Simulation summary

mono-H-terminated Si(111), one H per top-layer Si, etch step (*Si)SiH2F + HF(g) → *SiH + SiH2F2(g) (HF breaking the last Si-Si back bond), lateral cell area of 1.15 nm² | transition-state theory on HSE06-D3(BJ)//r²SCAN+rVV10 (remark: r2SCAN+rVV10 missed its lab check on barriers) | log10 of the gas-surface reaction rate per open site in s⁻¹ at 1 Torr and 25 °C, gas phase as the initial state: -18.0 | log10 of the gas-surface reaction rate per open site in s⁻¹ at 1 Torr and 250 °C, gas phase as the initial state: -9.3 | log10 of the gas-surface reaction rate per open site in s⁻¹ at 1 Torr and 600 °C, gas phase as the initial state: -4.5 | log10(k/s⁻¹) from the adsorbed state at 25 °C: -12.8 | log10(k/s⁻¹) from the adsorbed state at 250 °C: -2.4
α-cristobalite SiO2(101) with 4.9 single silanols per nm², reaction O-H* + GaMe3 → O-GaMe2* + CH4 (first ligand exchange), 1.63 nm² cell | transition-state theory on ωB97M-V//r²SCAN+rVV10 with a CCSD(T) cluster correction (remark: r2SCAN+rVV10 missed its lab check on barriers) | common logarithm of the barrier-crossing frequency per free site, in s⁻¹, from the gas at 1 Torr and 100 °C: -0.8 | common logarithm of the barrier-crossing frequency per free site, in s⁻¹, from the gas at 1 Torr and 200 °C: -0.6 | common logarithm of the barrier-crossing frequency per free site, in s⁻¹, from the gas at 1 Torr and 300 °C: -0.3 | common logarithm of the barrier-crossing frequency per free site, in s⁻¹, from the gas at 1 Torr and 400 °C: -0.2 | log10(k/s⁻¹) from the adsorbed state at 100 °C: 1.9 | log10(k/s⁻¹) from the adsorbed state at 200 °C: 4.3
Si(001)-(2×1):H surface, apart from the reacting sites, reaction AsH3(g) → AsH2* + H* (dissociative adsorption; AsH2 goes to the Si atom and H to the Ge atom) at the two atoms of one dimer (bare Si and bare Ge), 2.36 nm² slab cell | transition-state theory on ωB97M-V//r²SCAN+rVV10 (remark: r2SCAN+rVV10 missed its lab check on barriers) | common logarithm of the barrier-crossing frequency per free site, in s⁻¹, from the gas at 1 Torr and 400 °C: 2.8 | common logarithm of the barrier-crossing frequency per free site, in s⁻¹, from the gas at 1 Torr and 600 °C: 2.7 | common logarithm of the barrier-crossing frequency per free site, in s⁻¹, from the gas at 1 Torr and 800 °C: 2.7 | common logarithm of the barrier-crossing frequency per free site, in s⁻¹, from the gas at 1 Torr and 1000 °C: 2.8 | log10(k/s⁻¹) from the adsorbed state at 400 °C: 6.8 | log10(k/s⁻¹) from the adsorbed state at 600 °C: 8.1